DFT results

r2SCAN shifted to the HSE06 gap + SOC run on Na2UO4 in Pbam finished: refractive index for 589 nm light polarised parallel to the a-axis = 1.80, real part of the refractive index for E ∥ b at 589 nm = 1.93, nc(589 nm) = 2.03
r2SCAN shifted to the HSE06 gap run on Sr(IO3)2·H2O in C2/c finished: real part of the refractive index for E ∥ b at 589 nm = 1.85, RI at 589 nm (vibration direction 23° from a) = 1.89, refractive index at 589 nm at 66° to the c axis = 1.98
r2SCAN shifted to the HSE06 gap run on triclinic Ag2PHSe4 in P1, #1 finished: RI at 589 nm (vibration direction 40° from b) = 2.87, refractive index at 589 nm at 17° to the c axis = 2.91, RI at 589 nm (vibration direction 46° from a) = 3.07
r2SCAN shifted to the HSE06 gap run on orthorhombic BaCa2ZnS4 in Cmcm, #63 finished: refractive index for 589 nm light polarised parallel to the a-axis = 2.28, real part of the refractive index for E ∥ b at 589 nm = 2.27, nc(589 nm) = 2.25
r2SCAN+U+rVV10 shifted to the HSE06 gap run on Na2CeMnCl8 in P2/m finished: real part of the refractive index for E ∥ b at 589 nm = 1.59, RI at 589 nm (vibration direction 39° from a) = 1.87, refractive index at 589 nm at 43° to the c axis = 1.92
r2SCAN shifted to the HSE06 gap run on tetragonal BaLaBiCuO5 in P4mm, #99 finished: ordinary-ray index of refraction at a wavelength of 589 nm = 2.20, nc(589 nm) = 1.87
r2SCAN shifted to the HSE06 gap run on NaErWMoO8 in I-4 finished: ordinary-ray index of refraction at a wavelength of 589 nm = 2.14, nc(589 nm) = 2.06
r2SCAN+rVV10 shifted to the HSE06 gap run on triclinic Nb2Se9 in P-1, #2 finished: RI at 589 nm (vibration direction 21° from b) = 3.18, refractive index at 589 nm at 32° to the c axis = 3.31, RI at 589 nm (vibration direction 7° from a) = 4.45
r2SCAN+rVV10 shifted to the HSE06 gap run on monoclinic Ag3BiCl7 in Cm, #8 finished: refractive index at 589 nm at 5° to the c axis = 1.79, real part of the refractive index for E ∥ b at 589 nm = 1.84, refractive index at 589 nm for light polarized almost perpendicular to the bc plane = 2.07
r2SCAN+rVV10 shifted to the HSE06 gap run on Fr3Ca2I2Br5 in I4/mmm finished: ordinary-ray index of refraction at a wavelength of 589 nm = 1.81, nc(589 nm) = 1.83
r2SCAN shifted to the HSE06 gap run on orthorhombic silver thioarsenate (Ag3AsS4) in Pmn21, #31 finished: refractive index for 589 nm light polarised parallel to the a-axis = 2.89, real part of the refractive index for E ∥ b at 589 nm = 3.00, nc(589 nm) = 2.99
r2SCAN+U+rVV10 shifted to the HSE06 gap run on monoclinic AgMoCl4 in C2/c, #15 finished: refractive index at 589 nm for light polarized almost perpendicular to the bc plane = 2.00, refractive index at 589 nm at 7° to the c axis = 2.11, refractive index at 589 nm nearly normal to the ac plane = 2.11
r2SCAN+rVV10 shifted to the HSE06 gap run on triclinic C19H13ClN2O2 in P-1, #2 finished: RI at 589 nm (vibration direction 36° from b) = 1.91, refractive index at 589 nm at 36° to the c axis = 1.99, RI at 589 nm (vibration direction 25° from a) = 2.11
r2SCAN+U shifted to the HSE06 gap run on tetragonal holmium chromate (HoCrO4) in I4122, #98 finished: ordinary-ray index of refraction at a wavelength of 589 nm = 2.47, nc(589 nm) = 2.62
r2SCAN+rVV10 shifted to the HSE06 gap run on orthorhombic KNaTiS3 in Cmcm, #63 finished: refractive index for 589 nm light polarised parallel to the a-axis = 2.31, real part of the refractive index for E ∥ b at 589 nm = 2.35, nc(589 nm) = 2.76
r2SCAN+U shifted to the HSE06 gap run on monoclinic Ba2GdMoO6 in C2/m, #12 finished: RI at 589 nm (vibration direction 4° from b) = 2.30, refractive index at 589 nm at 24° to the c axis = 2.30, RI at 589 nm (vibration direction 20° from a) = 2.35
r2SCAN+U shifted to the HSE06 gap run on monoclinic Tl2NiGeO6 in C2/m, #12 finished: refractive index at 589 nm for light polarized almost perpendicular to the bc plane = 2.50, real part of the refractive index for E ∥ b at 589 nm = 2.60, refractive index at 589 nm at 10° to the c axis = 2.64
r2SCAN+rVV10 shifted to the HSE06 gap run on rhombohedral Cs3CeEr3Se8 in R-3m, #166 finished: ordinary-ray index of refraction at a wavelength of 589 nm = 2.64, nc(589 nm) = 2.29
r2SCAN+rVV10 shifted to the HSE06 gap run on Na2BiAsSe4 in P2/m finished: index of refraction at 589 nm almost perpendicular to the ab-plane = 3.60, RI at 589 nm (vibration direction 8° from a) = 4.58, real part of the refractive index for E ∥ b at 589 nm = 4.95
r2SCAN shifted to the HSE06 gap run on CaYCuSeS2 in Cmcm finished: refractive index for 589 nm light polarised parallel to the a-axis = 2.68, real part of the refractive index for E ∥ b at 589 nm = 2.61, nc(589 nm) = 2.68
r2SCAN+rVV10 shifted to the HSE06 gap run on tetragonal Rb2ReBr2Cl4 in I4/mmm, #139 finished: ordinary-ray index of refraction at a wavelength of 589 nm = 1.93, nc(589 nm) = 2.03
r2SCAN+U shifted to the HSE06 gap run on orthorhombic Rb2CuCoF6 in Cmmm, #65 finished: refractive index for 589 nm light polarised parallel to the a-axis = 1.66, real part of the refractive index for E ∥ b at 589 nm = 1.54, nc(589 nm) = 1.65
r2SCAN shifted to the HSE06 gap + SOC run on monoclinic BiAuOS in P21, #4 finished: refractive index at 589 nm at 49° to the c axis = 3.32, real part of the refractive index for E ∥ b at 589 nm = 3.56, RI at 589 nm (vibration direction 41° from a) = 3.72
r2SCAN+U+rVV10 shifted to the HSE06 gap run on CsFeCrCl6 in C2 finished: refractive index at 589 nm at 3° to the c axis = 1.79, real part of the refractive index for E ∥ b at 589 nm = 1.82, refractive index at 589 nm for light polarized almost perpendicular to the bc plane = 1.83